Computed values

Within r2SCAN+rVV10, Ir_Zn in ZnTe (zinc telluride) in F4̄3m is found to have a nearest-neighbour distance dNN of Ir (neighbour: Te), charge +2 of 2.57 Å, an Ir off-site displacement, q = +2 of 0.00 Å, a nearest-neighbour distance dNN of Ir (neighbour: Te), charge -1 of 2.59 Å, an Ir off-site displacement, q = -1 of 0.25 Å, a nearest-neighbour distance dNN of Ir (neighbour: Te), charge -2 of 2.56 Å and an Ir off-site displacement, q = -2 of 0.15 Å.